r2SCAN+rVV10 run on Al-doped ferroelectric orthorhombic ZrO₂ (Pca2_1, 12.5% of cation sites) with charge-compensating vacancies on 3.12% of the O sites and the dopants successively filling adjacent cation planes perpendicular to the a axis, stress-free, Zr28Al4O62 cell (remark: the polar phase is strongly distorted) finished: effective coordination number of Al = 5.1, mean bond length of Al = 1.897 Å, effective coordination number of Zr = 6.4, mean bond length of Zr = 2.131 Å, effective coordination number of O = 3.2, mean bond length of O = 2.098 Å